Compound; System; Functional; Remark; Result
reactant complex of the gas-phase ligand exchange Sb(N(CH3)2)3 + BH3 → SbH(N(CH3)2)2 + BH2N(CH3)2; in the singlet electronic state; ωB97X-D3(BJ); -; "boron–nitrogen distance for the bond that the reaction forms 1.62 Å; bond order (Mayer) of the B–N bond formed on going from reactants to products 0.70"
amorphous In-Ga-Zn oxide (In:Ga:Zn = 2:1:2); "Zn atom (neighbours O at 1.90, 1.92 and 1.95 Å; nearest metal Ga at 2.88 Å; 1.6 Å from the defect) at an O vacancy with one H 3.8 Å away (charge 0; as H on metal; the missing O was bonded to 2 In and 1 Zn; the metals nearest to the vacant site are Zn at 1.6 Å, Ga at 1.8 Å, Zn at 2.2 Å, Zn at 3.1 Å and In at 3.1 Å)"; HSE06 on r²SCAN geometries; "not checked against measurements; a learned potential made the glass; the isotropic part lacks core polarization; this form is never the stable one in HSE06"; "a_iso(⁶⁷Zn) 102 MHz; principal ⁶⁷Zn hyperfine coupling constant of smallest magnitude 91.0 MHz; ⁶⁷Zn hyperfine tensor eigenvalue of second-largest magnitude 93.0 MHz; ⁶⁷Zn hyperfine principal value (largest in magnitude) 120 MHz"